First-principles data

Cr2CsCl6 in P-31m, trigonal by r2SCAN+U+rVV10 => NN Cr–Cl separation 2.42 Å, NN Cs–Cl separation 3.42 Å
Na5WO6 in C2/m by r²SCAN => NN W–O separation 1.93 Å, NN Na–O separation 2.28 Å
Ga4AgIrY2 in Amm2, orthorhombic by r²SCAN => dNN(Ga–Ga) 2.54 Å, NN Ir–Ga separation 2.63 Å, NN Ag–Ga separation 2.67 Å, NN Y–Ir separation 2.94 Å, NN Y–Ag separation 2.96 Å
Be2PuLiH8 in P-3, trigonal by r²SCAN => NN Be–H separation 1.41 Å, NN Li–H separation 1.90 Å, NN Pu–H separation 2.27 Å